## PrIr3B2 in P6/mmm
DFT (r2SCAN) results
energy of formation: -0.7 eV/atom

## BaSb2Se4 in Cmcm
r2SCAN+rVV10 results
mean Bader basin volume (Ba): 27.4 Å³
mean Bader basin volume (Sb): 22.2 Å³
mean Bader basin volume (Se): 32.8 Å³

## Pr9Sb5O5 in P4/n
r2SCAN+rVV10 results
elastic constant (C16): -18.1 GPa

## Sr2AgAu6Ga in C2/m
DFT (r2SCAN) results
electrons per atom (filled shells, Ag 4d): 9.9
band centre from the Fermi level (filled shells, Ag 4d): -4.85 eV
electrons per atom (filled shells, Au 5d): 9.8
band centre from the Fermi level (filled shells, Au 5d): -4.63 eV
electrons per atom (filled shells, Ga 4s): 1.5
band centre from the Fermi level (filled shells, Ga 4s): -6.87 eV

## HfMnCo2 in Fm-3m
DFT (r2SCAN) results
electrons per atom (filled shells, Hf 5d): 3.3
band centre from the Fermi level (filled shells, Hf 5d): -2.66 eV
electrons per atom (filled shells, Mn 3d): 5.6
band centre from the Fermi level (filled shells, Mn 3d): -2.47 eV
electrons per atom (filled shells, Co 3d): 7.9
band centre from the Fermi level (filled shells, Co 3d): -1.96 eV

## Tl3Ce2NpS6 in C2/m
r2SCAN+rVV10 results
electron mass (at 13° from [101]): 7.1 m_e
electron mass (at 9° from [10−1]): 9.3 m_e
electron mass (along b): 10 m_e

## (NH4)2VO(P2O7) in P4bm
r2SCAN+U+rVV10 results
energy above hull: 14 meV/atom
density: 2.37 g/cm³

## YCuAl in Pnma
DFT (r2SCAN) results
nearest neighbours (Cu–Al): 2.53 Å
nearest neighbours (Y–Cu): 2.96 Å

## AgNiTiS3 in P21/m
DFT (r2SCAN) results
field gradient Vzz (Ag): 8.62 ×10²¹ V/m²
field gradient's asymmetry (Ag): 0.19
field gradient Vzz (Ni): -4.26 ×10²¹ V/m²
field gradient's asymmetry (Ni): 0.37
quadrupole coupling size (Ni): 16.7 MHz
highest NQR line (Ni): 8.52 MHz

## TlScSe2 in P63/mmc
r2SCAN+rVV10 results
volume: 26 Å³/atom

## RbIn4Br5 in I4/m
r2SCAN+rVV10 results
electrons per atom (filled shells, Rb 4p): 6.0
band centre from the valence band top (filled shells, Rb 4p): -10.84 eV
electrons per atom (filled shells, In 5s): 1.9
band centre from the valence band top (filled shells, In 5s): -2.99 eV
electrons per atom (filled shells, In 5p): 0.8
electrons per atom (filled shells, Br 4p): 5.4

## ErNiGe3 in Cmmm
DFT (r2SCAN) results
states at the Fermi level per eV per atom of its element (Er 5d): 0.41
states at the Fermi level per eV per atom of its element (Ni 3d): 0.27
states at the Fermi level per eV per atom of its element (Ge 4s): 0.023
states at the Fermi level per eV per atom of its element (Ge 4p): 0.14